When N on O's site next to interstitial H in monoclinic ZrO2 (P21/c) (charge +1, spin 1/2, on the O site with 3 Zr at a mean 2.09 Å, about C1 symmetry, nucleus: H with 1 N at 1.03 Å and 2 Zr at 2.38 to 2.45 Å, part of the defect, 1.03 Å from the atom with the most spin) is calculated with PBEsol on HSE06 geometries (remark: this charge is never the stable one), the isotropic ¹H hyperfine coupling a is -32.5 MHz, the axial ¹H hyperfine coupling b (A∥ = a + 2b) is 22.4 MHz and the net spin on the atom (in its Voronoi cell) is 0.038 electrons.
When wurtzite AlN with In on 16.7% of the cation sites ((0001) film at +2% biaxial strain, one quasi-random Al40In8N48 cell) is calculated with PBEsol (remark: not checked against measurements), the longitudinal sound speed along c at open circuit is 8.93 km/s.
When wurtzite Zn0.67Mg0.33O with Na on 4.17% of the cation sites and compensating vacancies on 2.08% of the O sites (stress-free, one quasi-random Zn30Mg16Na2O47 cell, single domain) is calculated with r²SCAN+rVV10 (remark: not checked against measurements), the piezoelectric constant e33 is 1.54 C/m², the piezoelectric constant e31 is -0.60 C/m², the piezoelectric constant e15 is -0.46 C/m² and the piezoelectric constant e31,f of a clamped film is -1.51 C/m².
When the reaction AsH3(g) → AsH2* + H* (dissociative adsorption) at the two atoms of one dimer (bare Si and bare Si) on clean silicon (001) 2×1 surface with one carbon atom just beneath the site (2.36 nm² cell) is calculated with r²SCAN+rVV10, the zero-point correction to the activation barrier (from the adsorbed state) is -0.08 eV, the zero-point correction to the transition-state energy (relative to the separated reactants) is -0.01 eV, the zero-point correction to the adsorption energy before reaction is 0.07 eV and the zero-point correction to the reaction energy (from the separated reactants to the product) is 0.07 eV.
We ran PBEsol on the ledge along [011] on the (100) surface terminated by the Al layer of nickel monoaluminide (Pm3̄m) (unreconstructed, one layer high, from the vicinal (5 -1 1) surface with terraces 10.1 Å wide, third lowest-energy edge termination in PBEsol at midway chemical potentials, whose least coordinated atom is Al with 4 neighbours, with 1 more Al atom per period than the crystal and its terraces would have, for the Al atom with 11 neighbours within 2.98 Å) and found that its outward displacement from the bulk site (normal to the vicinal surface) is -0.04 Å and its mean change in its bond lengths from the bulk is -1.4 %.
When an In atom (neighbours O at 2.06, 2.09, 2.22, 2.23, 2.26 and 2.26 Å; nearest metal Ga at 3.02 Å; 2.8 Å from the defect) at interstitial H (charge +1; as a hydroxyl; nearest metals Ga at 2.5 Å, Zn at 2.7 Å, Zn at 2.7 Å, In at 2.8 Å and Zn at 2.8 Å) in InGaZnO₄ quenched into the amorphous state at 3 K ps⁻¹ is calculated with LAK on r²SCAN geometries (remark: such values missed their lab check, which had only other elements; a learned potential made the glass), the quadrupole coupling C_Q of ¹¹⁵In is -276 MHz and the field-gradient asymmetry η is 0.28.
We ran B2GP-PLYP-D3(BJ)//ωB97X-D3(BJ) on the gas-phase dissociation PCl2(OEt) → PCl2 + OEt (remark: not checked against measurements; a structure keeps a stray imaginary mode) and found that its bond dissociation energy at 0 K is 3.74 eV.
When the reaction Al(hfac)(CH3)2* → Al(hfac)(CH3)* + CH3* on Al-terminated θ-CuAl2(001) (hfac: hexafluoroacetylacetonate) is calculated with optB88-vdW//rev-vdW-DF2 (remark: the same calculation in rev-vdW-DF2 missed its lab check; the barrier may be too low, as DFT didn't follow the whole path), the activation barrier from the adsorbed reactant is 0.56 eV and the energy of the transition state relative to the gas-phase reactant is -2.20 eV.
We ran G0W0@r²SCAN + r²SCAN relaxation energies on interstitial Mo in cubic SrTiO3 (Pm-3m) (remark: a lower state may be missing; less sure for a partly filled d or f shell; an unsure finite-size correction; the host's gap is unsure; not converged with the cell's size; not checked against measurements) and found that its transition level above valence band (+6/+5) is 1.50 eV.
We ran ωB97X-D3(BJ) on gaseous BCl2(OiPr) (name: dichloro(isopropoxy)borane) and found that its Hirshfeld charge on the B atom is 0.20 e, its Hirshfeld charge on each Cl atom is -0.09 e and its Hirshfeld charge on the isopropoxo ligand is -0.03 e.
When orthorhombic antipolar HfO₂ (space group No. 61, Pbca) containing cerium on 6.25% of its cation sites (clamped to the polar phase's (111) plane at +2% biaxial strain, in its own lowest orientation, one quasi-random Hf30Ce2O64 cell) is calculated with r2SCAN (remark: not checked against measurements), the theoretical band gap (counting any defect levels) is 2.31 eV.
We ran r2SCAN on O vacancy with 2 added H atoms near the amorphous SiO₂/amorphous InGaZnO₄ interface (1.3 Å into the amorphous InGaZnO4 from interface 1) (remark: one site in one model; a lower structure may be missing; the passivant doesn't stay bonded at the defect; includes a wider rearrangement of the stack; an unsure charge correction; not checked against measurements) and found that its passivation reaction energy (negative if exothermic) exchanging atoms with H2 molecules (Fermi level at mid-gap of amorphous InGaZnO4) is -2.66 eV.
We ran transition-state theory on HSE06-D3(BJ)//r²SCAN+rVV10 on the etch step (*NH)2(*O)SiF + HF(g) + NH3(g) → (*NH)(*O)SiF2 + *NH2 + NH3(g) (HF breaking the Si-N back bond, with NH3 as the proton's relay) on amorphous Si₂N₂O with NH₂, OH and NH surface densities of 1.7, 3.4 and 3.4 nm⁻², respectively (at the Si that starts bonded to F at 1.59, O at 1.64, N at 1.69 and N at 1.71 Å, whose 1.71 Å bond breaks, 1.18 nm² cell) (remark: r2SCAN+rVV10 missed its lab check on barriers; its edge-sharing tetrahedra may be unusually reactive; one patch of a glass that a learned potential made; one site of one small amorphous model; the surface is metastable, as it has a lower form) and found that its log10 of the rate constant of crossing the barrier in s⁻¹ (from the adsorbed state, 25 °C) is 4.4, its log10 of the rate constant of crossing the barrier in s⁻¹ (from the adsorbed state, 250 °C) is 7.4 and its log10 of the rate constant of crossing the barrier in s⁻¹ (from the adsorbed state, 600 °C) is 8.9.
When gaseous SnH2(thf) (name: dihydrido(tetrahydrofuran)tin) is calculated with ωB97X-D3(BJ), the zero-point energy is 3.590 eV.
We ran r²SCAN ΔSCF on r²SCAN+rVV10 geometries on fluorinated (110)-oriented rutile SnO₂ with surface F densities of 4.7 nm⁻² (terminal) and 4.7 nm⁻² (bridging) (remark: its lab check passed, but had no case like this) and found that its core-level O 1s binding energy (interior line, about 7 Å deep, from the vacuum level, calibrated to one measured line) is 538.65 eV.
We ran r²SCAN+rVV10 on the reaction Et2S2 → C2H5S* + C2H5S* (Et2S2 = diethyl disulfide) on clean molybdenum (110) surface (1.12 nm² cell) (remark: not checked against measurements) and found that its reaction energy (from the separated reactants to the adsorbed products) is -5.75 eV.